r²SCAN gives Ga3Al4As7 in Cm a computed largest gap near E_F of 1.754 eV and a computed gap between the highest occupied and lowest unoccupied levels of 1.754 eV.